First-principles data

| formula | space group | case | method | remark | principal ²⁷Al hyperfine value (smallest in size) [MHz] | principal ²⁷Al hyperfine value (middle in size) [MHz] | principal ²⁷Al hyperfine value (largest in size) [MHz] |
|---|---|---|---|---|---|---|---|
| wurtzite AlN | P6$_3$mc, hexagonal | Sc–vacancy defect pair (Sc$_{Al}$–V$_{N}$), charge -2, spin 1/2, about C1 symmetry, nucleus: Al with 4 N at 1.85 to 1.90 Å, 5.28 Å from the atom with the most spin | HSE | the isotropic part lacks core polarization | 24.3 | 24.4 | 28.8 |